DFT results

rev-vdW-DF2 gives N on S's site in free-standing monolayer 1T-SnS2 (remark: a further charge may be stable) a stable defect charge q (E_F = midgap) of 0.00 e.

HSE gives V_Te point defect in a suspended 2H-MoTe2 monolayer a stable defect charge q (E_F = midgap) of 0.00 e, a most positive stable charge state of 0.00 e and a lower limit of the stable charge-state range of -1 e.

dielectric-dependent range-separated hybrid r2SCAN gives Fe substituting for W adjacent to V_Se in free-standing monolayer 2H-WSe2 a stable defect charge q (E_F = midgap) of 0.00 e, a most positive stable charge state of 1 e and a lower limit of the stable charge-state range of -2 e.

rev-vdW-DF2 gives a vacancy of Se beside a vacancy of Se in free-standing monolayer PdSe2 (pentagonal) a stable defect charge q (E_F = midgap) of 0.00 e.

r2SCAN+rVV10 gives Te_S in free-standing monolayer 1T-ZrS2 a stable defect charge q (E_F = midgap) of 0.00 e.

dielectric-dependent range-separated hybrid r2SCAN predicts that substitutional P on the S site in freestanding 2H-WS2 monolayer (remark: a charge is only barely stable) has a stable defect charge q (E_F = midgap) of -1 e, a most positive stable charge state of 1 e and a lower limit of the stable charge-state range of -1 e.

dielectric-dependent range-separated hybrid r2SCAN predicts that In_Sn in free-standing monolayer 1T-SnSe2 has a stable defect charge q (E_F = midgap) of -1 e, a most positive stable charge state of 1 e and a lower limit of the stable charge-state range of -1 e.

dielectric-dependent range-separated hybrid r2SCAN predicts that the Cl_S defect in freestanding single-layer 2H-MoS2 at +2% biaxial strain (remark: a charge is only barely stable) has a stable defect charge q (E_F = midgap) of 1 e, a most positive stable charge state of 1 e and a lower limit of the stable charge-state range of -1 e.

dielectric-dependent range-separated hybrid r2SCAN predicts that isolated Bi adatom on an unsupported 1T-HfSe2 monolayer has a stable defect charge q (E_F = midgap) of 1 e, a most positive stable charge state of 2 e and a lower limit of the stable charge-state range of -1 e.

rev-vdW-DF2 predicts that OH on Se's site in free-standing monolayer InSe has a stable defect charge q (E_F = midgap) of 1 e.

dielectric-dependent range-separated hybrid r2SCAN gives substrate-free 1L-GaTe with one adsorbed Ga atom a stable defect charge q (E_F = midgap) of 1 e, a most positive stable charge state of 1 e and a lower limit of the stable charge-state range of -1 e.

rev-vdW-DF2 gives isolated F adatom on an unsupported 1T-PtSe2 monolayer a stable defect charge q (E_F = midgap) of 0.00 e.

r2SCAN+rVV10 gives a lateral O divacancy within one O sublayer of suspended monolayer SnO (remark: a further charge may be stable) a stable defect charge q (E_F = midgap) of 0.00 e.

dielectric-dependent range-separated hybrid r2SCAN predicts that a single-atom Au adsorbate on free-standing puckered SnSe monolayer has a stable defect charge q (E_F = midgap) of 1 e, a most positive stable charge state of 1 e and a lower limit of the stable charge-state range of -1 e.

HSE predicts that the adsorbed S atom on suspended single-layer penta-PdS2 has a stable defect charge q (E_F = midgap) of 0.00 e and a sole stable charge state of 0.00 e.

HSE predicts that O on S's site in free-standing monolayer 1T-HfS2 has a stable defect charge q (E_F = midgap) of 0.00 e and a sole stable charge state of 0.00 e.